{"formula": "TiFeNiPt", "sg": "P4/mmm", "xc": "DFT-LDA", "remark": "the magnetic order is undecided", "magnetic moment [μB/atom]": 0.29}
{"formula": "YO(OH)", "sg": "Pmn2_1, #31", "xc": "HSE06 hybrid DFT", "magnetic moment [μB/atom]": 0.00}
{"formula": "HgZn4Te5", "sg": "I-4", "xc": "HSE06 hybrid DFT", "magnetic moment [μB/atom]": 0.00}
{"formula": "KLaTi2O6", "sg": "I-42m", "xc": "HSE06 hybrid DFT", "magnetic moment [μB/atom]": 0.00}
{"formula": "NaAlSe2 (sodium aluminum selenide)", "sg": "I4/mcm, #140", "xc": "HSE06 hybrid DFT", "magnetic moment [μB/atom]": 0.00}
{"formula": "Tl2O3 (thallium oxide)", "sg": "R-3m, #166", "xc": "r2SCAN meta-GGA", "magnetic moment [μB/atom]": 0.00}
{"formula": "Tl3TaSe6 (thallium tantalum selenide)", "sg": "C2, #5", "xc": "r2SCAN meta-GGA", "magnetic moment [μB/atom]": 0.00}
{"formula": "Mn2FePd3Sb3", "sg": "Imm2", "xc": "r2SCAN meta-GGA", "magnetic moment [μB/atom]": 1.44}
{"formula": "NaOsWO6 (sodium osmium tungsten oxide)", "sg": "P2_1/m, #11", "xc": "r²SCAN+rVV10", "magnetic moment [μB/atom]": 0.00}
{"formula": "Cs3MnF7 (cesium manganese fluoride)", "sg": "P4/mbm, #127", "xc": "r²SCAN+U", "remark": "the magnetic order is undecided", "magnetic moment [μB/atom]": 0.27}
{"formula": "AgBe2BS4", "sg": "I-42m, #121", "xc": "HSEsol", "magnetic moment [μB/atom]": 0.00}
{"formula": "Eu-Ga compound EuGa", "sg": "C2/m, #12", "xc": "DFT (PBE)", "magnetic moment [μB/atom]": 0.00}
{"formula": "KMn2SnO6 (potassium manganese tin oxide)", "sg": "Ama2, #40", "xc": "r²SCAN+rVV10", "magnetic moment [μB/atom]": 0.00}
{"formula": "CsAgF5 (cesium silver fluoride)", "sg": "P4/nmm, #129", "xc": "r2SCAN meta-GGA", "magnetic moment [μB/atom]": 0.00}
{"formula": "Na2AgSbS4", "sg": "I-4, #82", "xc": "r2SCAN meta-GGA", "magnetic moment [μB/atom]": 0.00}
{"formula": "NaAlGeO4", "sg": "Cmc2_1, #36", "xc": "r2SCAN meta-GGA", "magnetic moment [μB/atom]": 0.00}